compound & symmetry & system & functional & result \\
\hline
NbMoS$_{3}$Se & P3m1, no. 156 & +3.6% biaxial strain in the (0001) plane & PBE+D3(BJ) & density of states within about 0.2 eV of the Fermi level 0.485 states/eV per atom; energy relative to the unstrained cell 33.28 meV/atom; mean in-plane stress, positive in tension 7.758 GPa \\
TiSnS$_{2}$Se$_{2}$ & P2/m, no. 10 & -3% biaxial strain in the (100) plane & DFT (LDA) & density of states within about 0.2 eV of the Fermi level 0.196 states/eV per atom \\
Ag$_{2}$CuSn & P2$_{1}$/m, no. 11 & +1% biaxial strain in the (001) plane & DFT-PBE & density of states within about 0.2 eV of the Fermi level 0.250 states/eV per atom \\
SnCdSeTe & R3m, no. 160 & - & optB88-vdW & density of states within about 0.2 eV of the Fermi level 0.138 states/eV per atom \\
Ba2Si3 & Imm2 & - & DFT-r2SCAN & density of states within about 0.2 eV of the Fermi level 0.505 states/eV per atom \\
FeCoNi$_{2}$ & Pmmm, no. 47 & -3% biaxial strain in the (001) plane, other dimensions held & DFT-PBEsol & density of states within about 0.2 eV of the Fermi level 0.871 states/eV per atom; mean Fermi velocity 2.789 10⁵ m/s; spin polarisation near the Fermi level -60.44 %; largest spin moment on one atom 2.519 μB; energy relative to the unstrained cell 37.06 meV/atom; mean in-plane stress, positive in tension -19.67 GPa \\
TiB & Pnma, no. 62 & +1.12% shear strain between [001] and [010] & DFT-PBEsol & density of states within about 0.2 eV of the Fermi level 0.496 states/eV per atom; energy relative to the unstrained cell 0.839 meV/atom; shear stress 2.305 GPa \\
BaSrNb$_{2}$O$_{6}$ & Fm$\bar{3}$m, no. 225 & - & DFT-PBE & density of states within about 0.2 eV of the Fermi level 0.250 states/eV per atom \\